DFT results

Compound  Space group  Case  Theory  Remark  Result
As vacancy near the interface of pseudomorphic Al0.25Ga0.75As on GaAs(001)  -  5.0 Å from interface 1 on the Al0.25Ga0.75As side, at a site with 1 Al and 3 Ga nearest neighbours  HSE06  one site in one model  total spin magnetization in charge state +3 0.00 μB; shortest Ga-Ga distance across the vacancy in charge state +3 4.87 Å
a-InGaZnO (In:Ga:Zn = 2:1:1)  -  In atom (bonded to 6 O; 3.65 Å from the defect) at an O vacancy with one H 3.4 Å away (charge -1; as H on metal; the missing O was bonded to 3 In and 1 Zn; the metals nearest to the vacant site are Ga at 1.6 Å, In at 1.7 Å, In at 2.4 Å, Zn at 3.0 Å and In at 3.6 Å)  HSE06 on r²SCAN geometries  such values missed their lab check, which had only other elements; a learned potential made the glass; metals trap two of the electrons, and in HSE06 such forms are almost never as stable as charge +1  C_Q(¹¹⁵In) -132 MHz
Cu  #225  cleavage fracture on a (100) plane decorated with Cr_Cu substitutional defects, 3.92 Cr atoms/nm² (1 per 4 primitive surface cells), charge-neutral supercell, cleaved between atomic layers 1.79 Å apart  r²SCAN  -  cohesive stress at a rigid separation of 2.2 Å 4.87 GPa
exchange reaction WBr5(g) + GeH4(g) → WHBr4(g) + GeH3Br(g)  -  -  transition-state theory with Eckart tunneling on r²SCAN-D4//ωB97X-D3(BJ)  not checked against measurements; strong spin-orbit coupling is left out  log₁₀ of the second-order rate constant (cm³ molecule⁻¹ s⁻¹) in the infinite-pressure limit at 100 °C -24.0; log₁₀ of the second-order rate constant (cm³ molecule⁻¹ s⁻¹) in the infinite-pressure limit at 200 °C -21.9; log₁₀ of the second-order rate constant (cm³ molecule⁻¹ s⁻¹) in the infinite-pressure limit at 300 °C -20.5; log₁₀ of the second-order rate constant (cm³ molecule⁻¹ s⁻¹) in the infinite-pressure limit at 400 °C -19.5
Se substituted for the threefold N of a dangling bond backed by two Ga and one Al, near the interface of SiO2 with the polar faces of Al0.25Ga0.75N  -  1.1 Å into the Al0.25Ga0.75N from its (000-1) nitrogen-face interface with SiO2 (interface 2)  HSE06  one site in one model; this method missed its lab check  a_iso (77Se, atom with the most spin, q = +1) 684.9 MHz
initially bare Rh(111), after adsorbing 12.1 N per nm²  -  reaction 1/2 N2(g) → N(surface), 0.75 nm² cell  r²SCAN+rVV10  this method missed its lab check; a rebuilt layer, which a real surface needn't reach; r2SCAN+rVV10's magnetism here may be an artefact  mean differential reaction energy over the range from zero to this coverage 0.23 eV; mean ΔE_rxn from 8.0 nm⁻² up to this coverage 0.89 eV
(0001) surface of α-Al2O3, hydroxylated with 15.3 bridging OH per nm²  -  reaction O-H* + AlHMe2 → O-AlMe2* + H2 (first ligand exchange), cell area 1.37 nm²  r²SCAN+rVV10  other bonds change too; charges from the smooth valence density  Bader charge QB (reacting Al, TS) 2.33 e
perovskite BaZrO3 with 1 Mg for Zr and 2 Ta for Zr in 8 formula units  -  lowest arrangement found, stress-free, space group P4/mmm  r²SCAN+rVV10  not checked against measurements; its symmetry isn't settled  effective CN of Mg atoms 5.8; largest Mg displacement magnitude u_max from ideal positions 0.00 Å; average distance from Ta to its bonded neighbors 1.999 Å; shortest Ta bond length 1.969 Å; effective CN of Ta atoms 6; largest Ta displacement magnitude u_max from ideal positions 0.00 Å